With transition-state theory on r2SCAN+rVV10, we obtain for the reaction Nb-O + HF → Nb-F + H-O of one molecule with one Nb-O bond in amorphous phase of Nb2O5 (one representative bond, d(Nb–O) = 1.9 Å, forming ∠Nb–O–Nb = 106° and 131°, attacked Nb bound to 6 O, leaving O to 3 Nb) (remark: not checked against measurements; a learned potential made the glass; other bonds change too; the search is unsure in glasses with a metal; the attacked bond doesn't fully break; no tunnelling or back reaction) a log10 of the rate per bond in s⁻¹ (in equilibrium with the gas at 1 bar, 400 °C) of 4.5 and a log10 of the rate per bond in s⁻¹ (in equilibrium with the gas at 1 bar, 900 °C) of 4.9.
With transition-state theory on r2SCAN+rVV10, we obtain for the reaction Al-O + NH3 → Al-NH2 + H-O of one molecule with one Al-O bond in amorphous phase of Al2SiO5 (for one 1.7 Å Al–O bond chosen for its low-energy transition state, attacked Al coordinated by 4 O, leaving O by 2 Al, Al–O–Al angle 126°) (remark: not checked against measurements; a learned potential made the glass; other bonds change too; may be several orders of magnitude too high; the search is unsure in glasses with a metal; the attacked bond doesn't fully break; no tunnelling or back reaction) a log10 of the rate per bond in s⁻¹ (in equilibrium with the gas at 1 bar, 25 °C) of 2.8.
With transition-state theory on r2SCAN+rVV10, we obtain for the reaction Si-O + NH3 → Si-NH2 + H-O of one molecule with one Si-O bond in amorphous ZrSiO4 (at one 1.68 Å bond picked for a low product, with the attacked Si bonded to 4 O, and the leaving O to 1 Si and 2 Zr at angles of 101° and 129° to the bond) (remark: not checked against measurements; a learned potential made the glass; other bonds change too; the search is unsure in glasses with a metal; no tunnelling or back reaction) a log10 of the rate per bond in s⁻¹ (in equilibrium with the gas at 1 bar, 400 °C) of -6.4 and a log10 of the rate per bond in s⁻¹ (in equilibrium with the gas at 1 bar, 900 °C) of -1.2.
Calculations on the reaction Ta-N + NH3 → Ta-NH2 + H-N of one molecule with one Ta-N bond in amorphous phase of Ta3N5 (for one 2.06 Å Ta–N linkage taken as typical, its attacked Ta having 5 bonds to N and its outgoing N bridging 4 Ta at 100°, 112° and 134° to the linkage) with transition-state theory on r2SCAN+rVV10 (remark: not checked against measurements; a learned potential made the glass; other bonds change too; may be several orders of magnitude too high; the search is unsure in glasses with a metal; the attacked bond doesn't fully break; no tunnelling or back reaction) yield a log10 of the rate per bond in s⁻¹ (in equilibrium with the gas at 1 bar, 25 °C) of -32.8.
Calculations on the reaction Hf-N + H2 → Hf-H + H-N of one molecule with one Hf-N bond in amorphous phase of Hf2Si2O5N2 (scission of one typical 2.22 Å bond, first shell of attacked Hf: 3 O + 4 N, of departing N: 4 Hf, Hf–N–Hf angles involving this bond 94°, 112° and 113°) with transition-state theory on r2SCAN+rVV10 (remark: not checked against measurements; a learned potential made the glass; other bonds change too; may be several orders of magnitude too high; the search is unsure in glasses with a metal; the attacked bond doesn't fully break; includes a lasting rearrangement of the glass; no tunnelling or back reaction) yield a log10 of the rate per bond in s⁻¹ (in equilibrium with the gas at 1 bar, 25 °C) of -23.6.
Calculations on the reaction Si-O + NH3 → Si-NH2 + H-O of one molecule with one Si-O bond in amorphous phase of HfSiO4 (for one 1.6 Å Si–O bond chosen for its low-energy transition state, attacked Si coordinated by 4 O, leaving O by 2 Si, Si–O–Si angle 130°) with transition-state theory on r2SCAN+rVV10 (remark: not checked against measurements; a learned potential made the glass; other bonds change too; may be several orders of magnitude too high; the search is unsure in glasses with a metal; the attacked bond doesn't fully break; no tunnelling or back reaction) yield a log10 of the rate per bond in s⁻¹ (in equilibrium with the gas at 1 bar, 25 °C) of -10.4.